{"formula": "diamond cubic Si", "sg": "Fd-3m", "case": "In on Si's site next to Zn on Si's site, charge 0, spin 1/2, about Cs symmetry, nucleus: Si with 4 Si at 2.36 to 2.37 Å, 3.82 Å from the atom with the most spin, mean of 2 alike", "xc": "hybrid DFT (HSE06)", "remark": "the cell is far too small for this state; the isotropic part lacks core polarization", "smallest-magnitude principal value of the ²⁹Si hyperfine tensor [MHz]": -2.12, "intermediate-magnitude principal value of the ²⁹Si hyperfine tensor [MHz]": -2.29, "²⁹Si principal hyperfine coupling constant of largest magnitude [MHz]": -10.4}